DFT results

bulk InAs (F-43m) in which 1.56% of the arsenic sites are occupied by sulfur (impurity density 2.8×10²⁰ cm⁻³) (periodic array of neutral dopants, at the undoped r2SCAN+rVV10 lattice, no spin-orbit coupling) was studied in LAK on r²SCAN geometries (remark: not checked against measurements; the sampled k-points may miss some valleys), where its Fermi energy measured from the bottom of the conduction band in the dopant-free host with as many added electrons and a uniform neutralizing background equals 1.072 eV.
An ordered monolayer of the alkyne C10H18 (Si-H* + R-C≡CH → Si-CH=CHR*, R = octyl) on (111) face of Si with one Si–H bond per top-layer atom (3.13 molecules per nm², 2 per cell) was studied in r²SCAN+rVV10 on rev-vdW-DF2 geometries (remark: not checked against measurements), where its reaction energy per molecule relative to the uncoated surface and gas-phase molecules (negative = favorable) equals -2.57 eV.
the reaction TiBr4(g) + 5/2 [AlCl3]2(g) + 7/2 H2(g) → TiAl(s) + 4 AlBrCl2(g) + 7 HCl(g) was studied in rev-vdW-DF2 (remark: this method missed its lab check, putting depositions too far uphill), where its electronic contribution to the reaction energy equals 10.24 eV, its ΔG at 200 °C with each gas at 1 bar equals 6.98 eV, its ΔG at 300 °C with each gas at 1 bar equals 6.33 eV and its ΔG at 400 °C with each gas at 1 bar equals 5.70 eV.
Within one-shot HSE06 on r²SCAN+rVV10 orbitals and geometries, C2/m β-Ga2O3 as a free-standing (010) film of 9 cation layers (indexed on a 12.2 × 3.0 × 5.8 Å cell, bare) (remark: not checked against measurements; the k-mesh can miss a band edge) is found to have a VBM depth below the mean vacuum level of the two faces of 7.62 eV, an electron affinity averaged over both surfaces of 4.55 eV and a calculated band gap (counting any surface states) of 3.07 eV.
The etch step Cl2(g) → Cl (on 1 Si) + Cl (on 2 Ni) (Cl2 breaking its Cl-Cl bond) on clean Pnma-NiSi(010) (shortest cell edge along b) (1.13 nm² cell) was studied in r²SCAN+rVV10 (remark: the surface is metastable, as it has a lower form), where its reaction ZPE change, ΔZPE_rxn (product minus separated reactants) equals 0.02 eV.
Within ωB97M-V//ωB97X-D3(BJ), the dissociation of gaseous AuCl(N2) into AuCl and N2 (remark: not checked against measurements) is found to have a bond dissociation energy D_0 of 1.10 eV.
Within r²SCAN+rVV10//rev-vdW-DF2, the loss of one O atom from adsorbed CO2 to the Rh(111) surface, leaving CO* and O* (remark: the same calculation in rev-vdW-DF2 missed its lab check; the slab's lower magnetic state isn't used) is found to have a forward activation barrier from the adsorbed reactant of 0.42 eV and an ETS relative to the gas-phase reactant of 0.15 eV.
Within B2GP-PLYP-D3(BJ)//ωB97X-D3(BJ), the gas-phase ion-pair dissociation e⁻ + MoOClI → MoOCl⁺ + I⁻ + e⁻ (remark: not checked against measurements) is found to have a thermochemical onset at 0 K of 8.53 eV.
the loss of one H atom from adsorbed NCHO to the Cu(111) surface, leaving NCO* and H* was studied in rev-vdW-DF2, where its stretched C-H bond length in the TS geometry (bond breaking) equals 1.53 angstrom, its imaginary frequency of the transition state (magnitude, rigid slab) equals 868 1/cm, its net atomic Bader charges summed over the adsorbate in the transition state equals -0.85 e and its zero-point energy contribution to the forward activation barrier equals -0.18 eV.
Within CCSD(T)//ωB97X-D3(BJ), the ionizing collision of an electron with a free TiH2F molecule producing TiH2 + F⁺ + 2e (remark: not checked against measurements) is found to have a thermochemical onset at 0 K of 23.82 eV.
cleavage of chlorine from surface-bound SiCl3N(CH3)2, with SiCl2N(CH3)2 and Cl both staying adsorbed, on C54-TiSi2(111) terminated by silicon was studied in optB88-vdW//rev-vdW-DF2 (remark: not checked against measurements), where its reaction energy at infinite separation of the adsorbed species equals -0.73 eV.
A Tc_Si center in beta-Si3N4 (in its lowest form at each charge) was studied in DD-r²SCAN (remark: the supercell may bias an open shell's anisotropy; not checked against measurements), where its strain derivative of the defect formation energy, dE_f/dε, for biaxial tension in the (001) plane, q = +1, EF at the VBM equals -138 meV/%, its lowest slope of formation energy vs. tensile strain among defect orientations, uniaxial stress along [100], charge +1, Fermi level at the valence band maximum equals -92 meV/% and its upper limit over orientations of the formation energy vs. tensile strain slope, uniaxial stress along [100], charge +1, Fermi energy at the valence band edge equals 3 meV/%.
Within harmonic transition-state theory on optB88-vdW//rev-vdW-DF2, the reaction Sc(CH3NCH2)(N(CH3)2)* → Sc(N(CH3)2)* + CH3NCH2* on Al/Sc-terminated Al3Sc(111) (remark: the same calculation in rev-vdW-DF2 missed its lab check on barriers) is found to have a log10(k1/s⁻¹), forward step, T = 200 °C of 1.9, a log10(k1/s⁻¹), forward step, T = 300 °C of 3.8, a log10(k1/s⁻¹), forward step, T = 400 °C of 5.1 and a log10 of the site-normalized backward rate constant in s⁻¹ at unit coverages, 300 °C of 6.2.
polar orthorhombic (Pca21) ZrO2 with Y on 6.25% of the cation sites and Ta on 6.25% of the cation sites ((001) film at +2% biaxial strain, one quasi-random Zr28Y2Ta2O64 cell, uniform polarization reversal with oxygen crossing the cation planes, through Pbcm) was studied in HSE06 on r²SCAN+rVV10 geometries (remark: not checked against measurements), where its polarization switching barrier equals 180.0 meV per formula unit.
N(CH3)2 transfer from adsorbed Al(N(CH3)2)3 to the Al/Rh-terminated RhAl(110) surface to leave adsorbed Al(N(CH3)2)2 was studied in r²SCAN+rVV10//rev-vdW-DF2 (remark: the same calculation in rev-vdW-DF2 missed its lab check), where its forward activation barrier from the adsorbed reactant equals 0.61 eV and its ETS relative to the gas-phase reactant equals -2.29 eV.
a short-circuited IrAl/BaTiO3/IrAl (001) heterostructure with Ir-terminated IrAl and with BaTiO3 in the tetragonal P4mm phase (16 cation planes thick, ending in TiO2 below and BaO above, CsCl-type IrAl strained to fit the film, abrupt single-domain model, polarized away from the top interface, planes counted from the interface that the polarization points away from) was studied in r²SCAN+rVV10 (remark: not checked against measurements; the electrode is strained by up to 6.2%), where its DOS(EF) of cation plane 1 equals 0.088 per eV per cation, its DOS(EF) of cation plane 2 equals 0.33 per eV per cation, its DOS(EF) of cation plane 3 equals 0.0040 per eV per cation, its DOS(EF) of cation plane 4 equals 0.24 per eV per cation, its DOS(EF) of cation plane 5 equals 0.0026 per eV per cation and its DOS(EF) of cation plane 6 equals 0.16 per eV per cation.
A Cl_O center in bixbyite Y2O3 (charge +1, atom: O with 4 Y at 2.14 to 2.36 Å, 4.7 Å from the defect) was studied in HSE06 ΔSCF on r²SCAN geometries (remark: such values missed their lab check), where its ΔEB(O 1s) relative to the perfect crystal equals 0.56 eV.
Within HSE06 on r²SCAN geometries, a Zn atom (neighbours O at 1.93, 1.93, 2.04 and 2.05 Å; H at 1.74 Å; nearest metal In at 2.90 Å; 1.74 Å from the defect) at interstitial H (charge 0; as H on metal; nearest metals Zn at 1.7 Å, In at 2.4 Å, Ga at 2.5 Å, Ga at 2.6 Å and In at 3.0 Å) in amorphous InGaZnO4 (cooled at 3 K/ps) (remark: a learned potential made the glass; the isotropic part lacks core polarization; this form is never the stable one in HSE06) is found to have a ⁶⁷Zn isotropic hyperfine parameter A_iso of -60.0 MHz, a principal ⁶⁷Zn HFCC (smallest in magnitude) of -41.5 MHz, a ⁶⁷Zn hyperfine tensor eigenvalue of second-largest magnitude of -64.4 MHz and a largest-magnitude ⁶⁷Zn A-tensor principal component of -74.2 MHz.
the gas-phase dissociation SiCl2(C2H4)⁻ (rearranged) → SiCl2⁻ + C2H4 was studied in ωB97M-V//ωB97X-D3(BJ) (remark: not checked against measurements), where its 0 K dissociation energy equals 0.47 eV.
An O atom (bonded to 4 In at 2.09 to 2.33 Å) in amorphous In-Ga oxide (In:Ga = 3:1) (defect-free, quenched sample 2) was studied in r²SCAN with semicore states (remark: such values missed their lab check; a learned potential made the glass), where its NQCC C_Q for ¹⁷O equals 3.52 MHz.
Within RPBE ΔSCF on r²SCAN+rVV10 geometries, an F atom (bonded to Al of the surface) of reacted hexafluorobutadiene (split into 2 × F (on Al) and C4F4 (on Al and Ni)) on pristine NiAl (110) facet (coverage 1.08 per nm²) (remark: its lab check passed, but had no case like this; other products may be lower) is found to have a BE(F 1s) relative to the Fermi edge with single-line experimental calibration of 683.31 eV.
Within PBEsol ΔSCF on r²SCAN+rVV10 geometries, a C atom (bonded to 2 H, C and Al; C-C 1.54 Å, C-Al 1.99 Å; one of 2 alike) of intact adsorbed AlEt3 on a-Al2O3 (7.2 OH/nm²) (coverage 0.90 per nm²) (remark: its lab check passed, but had no case like this; one small patch, and a learned potential made the glass; the surface is metastable, as it has a lower form) is found to have a C 1s binding energy (referenced to the vacuum level of the adsorbate-free surface, calibrated to one measured line) of 287.94 eV.
Within HSE06 + one-dimensional multiphonon theory, a B_i center in monoclinic HfO2 (space group P2_1/c, monoclinic) (net spin 1 μB at charge -2 and 0 μB at charge -3, in a metastable form at charge -2) (remark: one charge is never the lowest (negative U); depends on where the coupling is taken; such values missed their lab check badly, and real capture can be far faster) is found to have a direct multiphonon electron capture cross-section at room temperature, charge state -2 of 3.4e-19 cm², a direct multiphonon electron capture cross-section at 150 K, charge state -2 of 2e-20 cm², a direct multiphonon electron capture cross-section at 450 K, charge state -2 of 1.3e-18 cm², a nonradiative electron capture coefficient at room temperature, direct multiphonon emission, for a center initially in charge state -2 of 3.2e-12 cm³/s and a thermal activation energy of σn near 300 K, electron capture at q = -2 of 0.09 eV.
Within PBEsol on rescaled r²SCAN geometries, a free-standing 1.22 nm thick (100) film of PtAl (space group P213) (10 atomic layers, both faces Al/Pt-terminated and cut 0.92 Å above the next Al/Pt layer, 300 K, current along the less conductive in-plane <100> axis) (remark: not checked against measurements) is found to have a ballistic electrical conductance per unit transverse length of 5.00 G₀/nm, a ballistic conductance per unit area of 0.318 ×10¹⁵ S/m², an area-normalized ballistic conductance relative to bulk of 1.53 and a fraction of bulk conductivity at the same constant scattering time of 1.46.
Within DD-r²SCAN, the V_Sc-H_i complex in cubic Sc2O3 (in its lowest form at each charge) (remark: not checked against measurements) is found to have a P_min (q = 0), lowest principal value of the elastic dipole tensor Pij (P > 0 for expansion) of -3.0 eV, a P2 (q = 0), elastic dipole tensor eigenvalue with P1 ≤ P2 ≤ P3 (positive for expansion) of 7.7 eV and a largest principal value of the elastic dipole tensor in charge state 0 (positive for lattice expansion) of 10.8 eV.
Within scalar-relativistic LDA, a free pair of neutral chlorine and niobium atoms (lowest electronic state found, head-on collision, by centre-of-mass energy) (remark: not checked against measurements) is found to have a distance of closest approach r0 at E = 1 eV of 1.665 angstrom, a distance of closest approach r0 at E = 3 eV of 1.609 angstrom, a distance of closest approach r0 at E = 10 eV of 1.479 angstrom, a distance of closest approach r0 at E = 30 eV of 1.289 angstrom, a distance of closest approach r0 at E = 100 eV of 1.029 angstrom and a distance of closest approach r0 at E = 300 eV of 0.791 angstrom.
Within PBEsol on r²SCAN+rVV10 geometries, a free-standing ZrO2 slab (parent phase: tetragonal P42/nmc, orientation: (110), cation layers: 8) (indexed on a 3.6 × 3.6 × 5.2 Å cell, with 2 H2O taken up on each face per 26 Å² cell) (remark: the same calculation in r2SCAN+rVV10 missed its lab check) is found to have an E_surf (mean of both faces, relative to the crystal and free H2O at 0 K) of -0.29 J m-2 and a [E(slab + n H2O) − E(bare slab) − n E(H2O)]/n of -1.678 eV.
gaseous Ru(allyl)(CO)2 (name: (allyl)dicarbonylruthenium) was studied in ωB97X-D3(BJ), where its shortest central atom–ligand distance d(Ru–C) equals 1.904 angstrom, its maximum centre-to-ligand Ru–C distance equals 2.211 angstrom, its C-Ru-C bond angle equals 97 ° and its C-Ru-allyl angle equals 132 degrees.
Within LC-ωPBE-D3(BJ)/SMD//B3LYP-D4, the aqueous reaction H2O + GeH2(OH)(GeH3) → H2 + GeH(OH)2(GeH3) (undissociated molecules at 1 mol/L in pure water, no explicit solvent) (remark: checked against only a few measurements) is found to have a reaction Gibbs energy ΔrG at 25 °C of -16.9 kJ/mol.
Within ωB97M-V without VV10//ωB97X-D3(BJ), gaseous SiH3(OtBu) (name: (tert-butoxy)silane) is found to have a permanent dipole moment of 1.50 D.
Within DFT (r2SCAN), V_O near the SiO2/4H-SiC interface, polar (0001) and (000-1) faces (3.4 Å into the amorphous SiO2 from interface 1, the Si face, (0001), of 4H-SiC against SiO2, at a site bonded to 2 Si) (remark: one site in one model; shallow levels aren't counted) is found to have a favoured charge state with the Fermi energy at the 4H-SiC VBM of 2 e and a most stable charge state when EF lies at the CBM of 4H-SiC of 0.00 e.
the gas-phase dissociation SiH(OH)2⁻ → SiH(OH)⁻ + OH was studied in ωB97M-V//ωB97X-D3(BJ) (remark: not checked against measurements), where its 0 K dissociation energy equals 4.78 eV.